Ti5Ru4Cu (P4/m) by DFT-PBEsol -> ΔHf -0.60 eV per atom
Ba4SrCa3Te8 (R-3m) by r²SCAN+rVV10 (remark: doubtful: it includes the strain energy of another functional's geometry) -> ΔHf -2.00 eV per atom
Mo2Rh12SnGe (I4/mmm) by optB86b-vdW (remark: doubtful: it includes the strain energy of another functional's geometry) -> ΔHf -0.28 eV per atom
Ba4CrCuF12 (C2/m) by DFT-PBEsol -> ΔHf -3.29 eV per atom
Co3GaAl2In (C2/m) by SevenNet-l3i5 (machine-learned potential) -> ΔHf -0.34 eV per atom
Sr2Pd4BiSb (C2/c) by DFT-HSE06 (remark: doubtful: it includes the strain energy of another functional's geometry) -> ΔHf -0.87 eV per atom
Sc5O2 (C2/c) by SevenNet-l3i5 (machine-learned potential) -> ΔHf -1.82 eV per atom
Ta2AgF12 (P-1) by DFT (LDA) -> ΔHf -3.09 eV per atom
Sr2OPo (P4/nmm) by r²SCAN+D3(BJ) (remark: doubtful: it includes the strain energy of another functional's geometry) -> ΔHf -2.44 eV per atom
Ru2GeSi (P21) by LAK (remark: doubtful: it includes the strain energy of another functional's geometry) -> ΔHf -0.43 eV per atom
KSrBr3 (Cmcm) by MS-B86bl (remark: doubtful: it includes the strain energy of another functional's geometry) -> ΔHf -2.04 eV per atom
CuAg3Ge2S6 (P1) by BEEF-vdW (remark: doubtful: it includes the strain energy of another functional's geometry) -> ΔHf -0.28 eV per atom